First-principles data

Formula & Symmetry & Case & Theory & Result \\
\hline
ThGeTeO₇ & R3m & nonmagnetic calculation & r2SCAN meta-GGA & calculated lowest direct bandgap 2.96 eV \\
K2TeSe3 & Pnma & - & r2SCAN meta-GGA & high-frequency dielectric constant 5.01 \\